Simulation summary

| Formula | Case | Functional | Remark | IR intensity per cell with the field normal to the surface [km/mol] |
|---|---|---|---|---|
| hydroxylated α-cristobalite SiO2(101) (single silanols, 4.9 OH/nm²) | band of the O-H stretch of weakly hydrogen-bonded OH bonded to Si (the lower in wavenumber of 2 such; 3 modes per cell) at the reacting site before the step O-SiMe3* + Al2Me6 → O-Al2Me5* + SiMe4 (earlier: SiMe3(NMe2) binds at O-H and loses NMe2 as HNMe2), 1.6 nm² per periodic cell | rev-vdW-DF2 | not checked against measurements | 43 |